orthorhombic BaSc4Ru2Ge (space group Cmcm) | r²SCAN+rVV10 | density 5.56 g/cm³ | energy above competing phases -3 meV/atom | cohesive energy 5.19 eV/atom | states at Fermi level 0.25 per eV per atom
monoclinic Ir2As2TeSe (space group P21) | r²SCAN+rVV10 | energy of formation -0.55 eV/atom
orthorhombic LaY2SbN (space group Cmcm) | r²SCAN | largest atomic moment 0.14 μB | magnetisation 0.00 T | size of the spin polarisation at Fermi level 0.00 %
claudetite (arsenic trioxide) | the RPA on parting layers (on PBEsol's orbitals, with r²SCAN+D4's spacing and relaxation) | exfoliation energy by the RPA 12.5 meV/Å²